RPA@r2SCAN run on InCu2Ga (space group P4/mmm) (remark: doubtful: the cell and its end members may not have kept one structure) finished: ΔE_mix vs. Pm-3m In3Ga and Pm-3m Cu3Ga = 123.1 meV/atom